DFT results

Mg on Ga's site with added H near the interface of amorphous Al2O3 on β-Ga2O3(-201) (at a depth of 2.2 Å inside the β-Ga<sub>2</sub>O<sub>3</sub>, measured from interface 1) was studied in HSE06 (remark: one site in one model; its depth differs with its charge; not checked against measurements), where its binding energy (positive if bound) relative to interstitial H 4.3 Å into the β-Ga2O3 (Fermi level at the VBM of β-Ga2O3) equals -0.22 eV, its binding energy (positive if bound) relative to interstitial H 4.3 Å into the β-Ga2O3 (Fermi level at mid-gap of β-Ga2O3) equals 0.65 eV and its binding energy (positive if bound) relative to interstitial H 4.3 Å into the β-Ga2O3 (Fermi level at the CBM of β-Ga2O3) equals 0.65 eV.